V on Si's site near the interface of nitrided SiO2 on the polar faces of 4H-SiC, 3.1 Å into the 4H-SiC from interface 1, the Si face, (0001), of 4H-SiC against nitrided SiO2; HISS (remark: one site in one model); E_t − E_v (+1/0), 4H-SiC 0.70 eV; E_t − E_v (0/-1), 4H-SiC 1.75 eV